Within r2SCAN, amorphous 61Nb₂O₅·39La₂O₃ (remark: a learned potential made the glass) is found to have an εs of 20.365.